r2SCAN run on amorphous In-Ga-Zn oxide (In:Ga:Zn = 2:3:1), O atom (neighbours Zn at 1.97 Å (which has 5 O), Ga at 1.98 Å (5 O), In at 2.24 Å (5 O), In at 2.41 Å (5 O)), defect-free, quenched sample 4 (remark: not checked against measurements; a learned potential made the glass) finished: initial-state O 1s binding-energy shift (relative to its element's mean in the defect-free film) = -0.46 eV
r2SCAN run on amorphous gallium-zinc oxide (1:2 Ga:Zn), O atom (bonded to 1 Ga and 3 Zn; 3.21 Å from the defect) at interstitial H (charge +1; as a hydroxyl; nearest metals Zn at 2.2 Å, Ga at 2.5 Å, Zn at 2.5 Å, Zn at 2.9 Å and Ga at 3.0 Å) (remark: not checked against measurements; a learned potential made the glass; without the cell's charged background, about 0.2 eV higher per unit of positive charge; with the core hole its sign may differ) finished: initial-state O 1s binding-energy shift (relative to its element's mean in the defect-free film) = 0.03 eV, initial-state O 1s binding-energy shift (relative to the same atom without the defect) = 0.05 eV
r2SCAN run on amorphous indium-gallium oxide (2:1 In:Ga), O atom (bonded to 1 In and 2 Ga; 3.15 Å from the defect) at an O vacancy holding one H (charge -1; as H on metal; the missing O was bonded to 2 In and 2 Ga; nearest metals In at 1.9 Å, Ga at 1.9 Å, Ga at 2.1 Å, In at 2.6 Å and Ga at 3.5 Å) (remark: not checked against measurements; a learned potential made the glass; metals trap two of the electrons, and in HSE06 such forms are almost never as stable as charge +1; without the cell's charged background, about 0.2 eV higher per unit of positive charge; with the core hole its sign may differ) finished: initial-state O 1s binding-energy shift (relative to its element's mean in the defect-free film) = 0.02 eV, initial-state O 1s binding-energy shift (relative to the same atom without the defect) = -0.31 eV
PBEsol on HSE06 geometries run on amorphous Al2O3 on amorphous InGaZnO4, model's only O atom bonded to two Al, one Ga and one Zn in the amorphous Al2O3 in a stack (remark: atoms' shifts narrowly missed their lab check; one small model of the interface) finished: initial-state O 1s binding-energy shift (relative to the mean line inside the amorphous Al2O3) = 0.83 eV